Li₂MgH₄ (Pbam, no. 55) was studied in DFT (r2SCAN), where its shear modulus equals 32 GPa and its elastic modulus (E) equals 74 GPa.
Lu3AlO6 (R-3) was studied in DFT-PBEsol, where its shear modulus equals 77 GPa and its elastic modulus (E) equals 200 GPa.
Be2SiO4 (R-3) was studied in r²SCAN+rVV10, where its shear modulus equals 103 GPa and its elastic modulus (E) equals 263 GPa. When Be2SiO4 (R-3) is measured, the shear modulus is 98.9 GPa (phenacite, single crystal, 298 K, isotropic average).
BaZnCoF₇ (P2₁/c, no. 14) was studied in r²SCAN+U, where its shear modulus equals 30 GPa and its elastic modulus (E) equals 78 GPa.
β-Li₃PO₄ was studied in DFT (r2SCAN), where its shear modulus equals 46 GPa and its elastic modulus (E) equals 115 GPa.
Within DFT (r2SCAN), Zr₆PtBi₂ (P6̄2m, no. 189) is found to have a shear modulus of 59 GPa and an elastic modulus (E) of 151 GPa.
Th₃B₂C₃ (P2/m, no. 10) was studied in DFT (r2SCAN), where its shear modulus equals 81 GPa and its elastic modulus (E) equals 200 GPa.
orthorhombic FeGaO3 (Pna21) was studied in DFT (r2SCAN), where its shear modulus equals 76 GPa and its elastic modulus (E) equals 201 GPa.